crystal  space group  case  method  remark  result
amorphous In-Ga oxide (In:Ga = 1:2)  -  O atom (bonded to 3 Ga at 1.87 to 1.91 Å), defect-free, quenched sample 5  HSE06 on r2SCAN geometries  such values missed their lab check; a learned potential made the glass  ¹⁷O quadrupolar coupling constant C_Q 5.95 MHz
InP (F-43m) with Y replacing 3.12% of the In atoms (6.1×10²⁰ cm⁻³)  -  without spin-orbit coupling, r2SCAN+rVV10 cell size and shape kept as before doping, periodically spaced neutral dopants  r2SCAN meta-GGA  not checked against measurements  mean position above Ev of the Y d level in the conduction band 2.46 eV; E_min − E_VBM for the Y d level in the conduction band 2.30 eV; high-energy edge of the yttrium d level in the conduction band, measured from the top of the valence band 2.70 eV; occupancy of the Y d level in the conduction band 0.0 %; fraction of the conduction-band Y d level localized on Y 33 %
alpha-cristobalite SiO2 (101) surface carrying 4.9 × 10¹⁴ single silanols/cm²  -  those unreacted O-H bonds that were held in place (3 per cell) around the step O-SiMe3* + Sn(NMe2)4 → O-Sn(NMe2)3* + SiMe3(NMe2) (earlier: SiMe3(NMe2) binds at O-H and loses NMe2 as HNMe2), cell area 1.6 nm²  finite-field PBEsol  not checked against measurements; each bond is taken as a local mode  integrated molar absorption coefficient summed over their IR stretching bands (before the step, field normal to the surface) 13 km/mol
amorphous indium gallium zinc oxide with an atomic ratio of In:Ga:Zn = 1:2:1  -  O atom (bonded to 1 In and 2 Ga; 3.41 Å from the defect) at interstitial H (charge -1; as a hydroxyl; nearest metals Zn at 2.3 Å, Zn at 2.4 Å, Ga at 2.6 Å, Zn at 2.8 Å and Ga at 3.1 Å)  r2SCAN meta-GGA  not checked against measurements; a learned potential made the glass; metals trap two of the electrons, and in HSE06 such forms are almost never as stable as charge +1; without the cell's charged background, about 0.2 eV higher per unit of positive charge; with the core hole its sign may differ  initial-state O 1s core-level binding energy shift relative to the O average in the defect-free film 0.50 eV; initial-state O 1s core-level binding energy shift relative to the same atom in the defect-free structure 0.04 eV
amorphous In-Ga-Zn oxide (In:Ga:Zn = 1:3:2)  -  Zn atom (bonded to 4 O; to 5 O without the defect; 2.50 Å from the defect) at an O vacancy (charge 0; the missing O was bonded to 1 In, 1 Ga and 2 Zn; nearest metals In at 1.5 Å, Zn at 1.8 Å, Ga at 2.0 Å, Zn at 2.5 Å and Ga at 3.6 Å)  HSE06 on r2SCAN geometries  such values missed their lab check; a learned potential made the glass  ⁶⁷Zn C_Q 20.5 MHz
ferroelectric orthorhombic hafnium dioxide  -  complex formed by a Sc-for-Hf substitution and a Ta-for-Hf substitution (Sc_Hf–Ta_Hf), most favourable atomic arrangement for each defect charge  HSE06 hybrid DFT  the supercell may bias an open shell's anisotropy; not checked against measurements  rate of change of the formation energy with equibiaxial tensile strain in (001), charge +1, Fermi level at the top of the valence band 71 meV/%; slope of defect formation energy vs. tensile strain, uniaxial stress along [100], charge +1, Fermi level at the valence band edge 10 meV/%
Si-doped monoclinic Hf0.75Zr0.25O2 (P21/c) with 6.25% of cation sites substituted  -  zero external stress, random alloy modelled by one Hf23Zr7Si2O64 SQS  HSE06 on r2SCAN+rVV10 geometries  not checked against measurements  calculated energy gap (counting any defect levels) 5.7 eV
amorphous indium gallium zinc oxide with an atomic ratio of In:Ga:Zn = 10:1:1  -  O atom (bonded to 3 In; to 4 In without the defect; 3.42 Å from the defect) at interstitial H (charge +1; as a hydroxyl; nearest metals In at 2.7 Å, In at 2.7 Å, In at 2.9 Å, Zn at 3.1 Å and In at 3.1 Å)  r2SCAN meta-GGA  such values missed their lab check; a learned potential made the glass  ¹⁷O quadrupolar coupling constant C_Q 5.49 MHz; electric-field-gradient (EFG) asymmetry η 0.69
wurtzite gallium mononitride  -  Pt-for-Ga substitution (Pt_Ga), charge +2, spin 1/2, about Cs symmetry, nucleus: N with 1 Pt at 1.96 Å and 3 Ga at 2.01 to 2.03 Å, 1.96 Å from the atom with the most spin  PBEsol on HSE06 geometries  -  isotropic ¹⁴N hfcc 1.63 MHz; nitrogen-14 anisotropic hyperfine parameter (A∥ − a)/2 3.58 MHz; CQ(¹⁴N) 3.53 MHz; net spin within the atom's Voronoi cell 0.071 electrons
a 4-atom Sb cluster on TiN(111), with a full layer of NH in the places of the next N  -  lowest form found, unreacted with the surface  GGA-PBEsol  the same calculation in r2SCAN+rVV10 missed its lab check; the intact adatom is only metastable; an idealized termination  energy released per atom when isolated adatoms aggregate into the cluster (positive if exothermic) 1.53 eV; energy cost of splitting off one atom as an isolated adatom 2.64 eV
zinc-blende SiGe  F-43m, cubic  Fe-for-Si substitution (Fe_Si), an ordered alloy, charge -1, spin 5/2, about Td symmetry, nucleus: Si with 4 Ge at 2.39 to 2.40 Å, 7.85 Å from the atom with the most spin, mean of 12 alike  r2SCAN on HSE06 geometries  the ground state is unsure; the isotropic part lacks core polarization  ²⁹Si a_iso -1.47 MHz; ²⁹Si anisotropic hyperfine parameter b (with A∥ = a + 2b) -0.27 MHz
4H-carborundum  P63mc, hexagonal  complex formed by a Si-on-C antisite and a Si-on-C antisite (Si_C–Si_C), 4H polytype, charge state +2, point group Cs  r2SCAN meta-GGA  -  mean separation of the defect's silicon atom from 3 neighbouring silicon atoms 2.180 Å; net spin magnetic moment 0 Bohr magnetons
h-boron nitride  -  complex formed by a C-for-B substitution and a missing N atom (C_B–v_N), at the measured lattice, charge -1, spin 1/2, about C1 symmetry, nucleus: N with 2 B at 1.47 to 1.56 Å and 1 C at 1.60 Å, 1.6 Å from the atom with the most spin  r2SCAN on HSE06 geometries  this charge is never the stable one; in a test radical the isotropic part was over 25% off the all-electron value  isotropic ¹⁴N hfcc 1.25 MHz; nitrogen-14 anisotropic hyperfine parameter (A∥ − a)/2 3.12 MHz
GaSb (gallium(III) antimonide)  F-43m, cubic  F_i at the Ga-terminated core of the 30° Shockley partial, Burgers vector 1/6⟨112⟩, line along ⟨110⟩, glide plane (111), core structure: glide set, with its core atoms paired along the line, one defect per 17.3 Å of line  dielectric-dependent r2SCAN hybrid on r2SCAN geometries  the same calculation in r2SCAN missed its lab check in Si; includes the potential of a charged line, which depends on the cell; an electronic state is unsure  binding energy to the dislocation (positive = attractive) for a mid-gap Fermi level, charge state +1 at the core and -1 in the bulk 1.34 eV
ZrO2  P21/c  baddeleyite structure, axes a < b < c, β = 99°, in shear on (011) along [100], other stresses relaxed  r2SCAN meta-GGA  -  lowest Christoffel eigenvalue ρv² over all propagation directions at 14% shear strain 19.2 GPa
a parallel bilayer of GaS with its upper layer shifted 1/6 of the cell's long diagonal from AbbA AbbA stacking  -  under a vertical pressure of 8 GPa, sites lettered from the bottom, anions in capitals, AbbA BccB is at 1/3  r2SCAN+rVV10  not checked against measurements  ΔH vs. AbbA BccB stacking (energy at zero pressure) 209.17 meV per unit cell; van der Waals gap (distance between facing atomic planes) 2.844 Å; electrostatic potential step Δφ across the slab (vacuum above minus below) -10.3 mV